Calculated properties

Calculations on a Si atom (bonded to 1 O at 1.70 Å and 2 Si at 2.41 to 2.43 Å; 3.9 Å from the defect's centre; 0.3 Å into the Si from the interface) at an O vacancy with added H (charge +1; 1.7 Å into the amorphous HfO2 from the interface) in a stack of HfO2 on Si(001) with HSE06 ΔSCF (remark: atoms' shifts narrowly missed their lab check; one small model of the interface; atoms move off their sites; the passivant doesn't stay bonded at the defect; the frozen core made Si's shifts 12% too large in test molecules) yield a Si 2p binding energy shift with respect to the same atom without the defect of -0.55 eV.

With PBEsol ΔSCF on HSE06 geometries, we obtain for a Si atom (bonded to 3 Si at 2.31 to 2.33 Å and 1 Ge at 2.37 Å; 4.0 Å from the defect's centre; 6.0 Å into the Si0.75Ge0.25 from the Si0.75Ge0.25/SiO2 interface at the channel's upper face) at C on Si's site with added H (charge 0; spin moment 1 μB; 3.1 Å into the Si0.75Ge0.25 from the Si0.75Ge0.25/SiO2 interface at the channel's upper face) in a stack of HfO2/SiO2 bilayer on (001)-oriented Si0.75Ge0.25 epitaxially strained to the Si lattice (remark: atoms' shifts narrowly missed their lab check; one small model of the interface; the alloy is an ordered stand-in; the mean of any spin-split line; the frozen core made Si's shifts 12% too large in test molecules) a Si 2p binding energy shift with respect to the same atom without the defect of -0.11 eV.